First-principles data

GGA-PBEsol gives tetragonal Al<sub>3</sub>NAs<sub>2</sub> (I-4m2) (under 16 GPa) a softest optical mode frequency at q = 0 (negative if unstable) of 49.58 cm-1. HSE gives TaNbGe (Fmmm) (-2% uniaxial strain along [001]) a softest optical mode frequency at q = 0 (negative if unstable) of 22.04 cm-1. In the lab, MgGa2O4 (spinel, Fd-3m) shows a refractive index of 2 (single crystal, at 300 nm, ellipsometry). GGA-PBEsol gives MgGa2O4 (Cmcm) a softest optical mode frequency at q = 0 (negative if unstable) of 52.41 cm-1, an average electronic part of the relative permittivity of 4.204 and a n<sub>avg</sub> (long-wavelength limit, mean over directions) of 2.050. GGA-PBEsol predicts that trigonal KNaSiF<sub>6</sub> (sodium potassium fluorosilicate) (P312) has a softest optical mode frequency at q = 0 (negative if unstable) of 47.51 cm-1, an average electronic part of the relative permittivity of 1.774, a n<sub>avg</sub> (long-wavelength limit, mean over directions) of 1.332 and a linear birefringence (e-ray index minus o-ray index) of -0.007. SOGGA predicts that orthorhombic BaS<sub>3</sub> (barium trisulfide) (Aea2) has a softest optical mode frequency at q = 0 (negative if unstable) of 47.39 cm-1. CHGNet 0.3.0 (machine-learned potential) predicts that Ti3Co2Ir3 (P-62m) (-3.6% uniaxial strain along [0001], other dimensions held) has a softest optical mode frequency at q = 0 (negative if unstable) of 59.23 cm-1. GGA-PBEsol gives tetragonal NaCuC<sub>2</sub> (P4/mmm) (ε_[100] = -0.5%, uniaxial) a softest optical mode frequency at q = 0 (negative if unstable) of 93.59 cm-1. PET-OMAD-S (machine-learned potential) gives SrCaSn2N4 (P4mm) a softest optical mode frequency at q = 0 (negative if unstable) of 21.44 cm-1. r²SCAN predicts that CaVO3 (Cmcm) has a softest optical mode frequency at q = 0 (negative if unstable) of 57.99 cm-1. r2SCAN+D3(BJ)-ATM gives tetragonal Rb<sub>2</sub>CdF<sub>4</sub> (I4/mmm) (+1.6% (001) biaxial strain) a softest optical mode frequency at q = 0 (negative if unstable) of 51.94 cm-1, an average electronic part of the relative permittivity of 2.147, a n<sub>avg</sub> (long-wavelength limit, mean over directions) of 1.465 and a linear birefringence (e-ray index minus o-ray index) of -0.001. vdW-DF-C09 gives hexagonal KScPo<sub>2</sub> (P6<sub>3</sub>/mmc) a softest optical mode frequency at q = 0 (negative if unstable) of 21.17 cm-1. PET-OMAD-S (machine-learned potential) predicts that rhombohedral Mo<sub>2</sub>Si<sub>3</sub>C<sub>5</sub> (R3m) has a softest optical mode frequency at q = 0 (negative if unstable) of 75.66 cm-1. EAM (force field) gives tetragonal Zr<sub>5</sub>Pt<sub>3</sub> (P-4m2) a softest optical mode frequency at q = 0 (negative if unstable) of 22.96 cm-1. r²SCAN gives chalcopyrite CuGaS2 (I-42d) (-1% uniaxial strain along [110]) a softest optical mode frequency at q = 0 (negative if unstable) of 83.75 cm-1. PET-OMAD-S (machine-learned potential) predicts that tetragonal SrSnC (P4/nmm) has a softest optical mode frequency at q = 0 (negative if unstable) of 81.27 cm-1. r2SCAN+D3(BJ) gives trigonal BeSe (beryllium selenide) (P-3m1) a softest optical mode frequency at q = 0 (negative if unstable) of 96.25 cm-1.